crystal, symmetry, system, method, result
Pd5InSe, P4/mmm, (001) face, RPBE, RPBE ΔE_ads(*O) 1.867 eV; ΔE_OOH* (RPBE) 4.21 eV; RPBE adsorption energy of O relative to that of OOH -2.34 eV
Al2ZrO5, Cmcm, -, r²SCAN, K_0 170 GPa